DFT results

| formula | space group | case | functional | remark | smallest-magnitude principal value of the ⁶⁷Zn hyperfine tensor [MHz] | ⁶⁷Zn principal hyperfine coupling constant (intermediate in magnitude) [MHz] | largest-magnitude principal value of the ⁶⁷Zn hyperfine tensor [MHz] |
|---|---|---|---|---|---|---|---|
| O1 Zn1 | - | carbon on the oxygen site (CO), charge +1, spin 3/2, about C3v symmetry, nucleus: Zn with 4 O at 1.97 Å, 3.24 Å from the atom with the most spin | HSE06 | this charge is never the stable one; the isotropic part lacks core polarization | -1.83 | -2.15 | -2.15 |
| Ga1 In1 O4 Zn1 | P2/m | cobalt on the gallium site (CoGa), Ga and Zn ordered in rows, charge 0, spin 2, about Cs symmetry, nucleus: Zn with 4 O at 1.98 to 2.01 Å, 3.34 Å from the atom with the most spin, mean of 2 alike | HSE06 | the isotropic part lacks core polarization | 0.39 | 0.65 | 1.35 |
| Si | - | antimony–zinc complex (SbSi–ZnSi), charge 0, spin 1/2, about Cs symmetry, nucleus: Zn with 3 Si at 2.32 to 2.40 Å and 1 Sb at 2.57 Å, part of the defect, 2.39 Å from the atom with the most spin | HSE06 | probably depends on the cell's size; the isotropic part lacks core polarization | 0.79 | -30.3 | -33.1 |